DFT results

| Crystal | Symmetry | Method | Result |
|---|---|---|---|
| Au3BSe3 | R3c | r2SCAN+rVV10 | ρ 8.46 g cm⁻³; cohesive energy per atom 3.56 eV/atom |
| SnP2S6 | Fdd2 | r2SCAN+rVV10 | total magnetic moment per atom 0.0 Bohr magnetons per atom |
| tin fluoride (SnF3) | R-3 | DFT-r2SCAN | ρ 4.28 g cm⁻³; formation energy with respect to competing phases 29 meV atom⁻¹; cohesive energy per atom 4.05 eV/atom |
| BaHfP2 | R-3m | DFT-HSE06 | atomic volume 24 Å³ per atom |